| Compound | Symmetry | Method | Remark | Magnetization M [μB per atom] |
|---|---|---|---|---|
| Ti6NbV7S26 | P-3 | r2SCAN | the magnetic order is undecided | 0.00 |
| TiTe4 | P4/mcc | r2SCAN | - | 0.00 |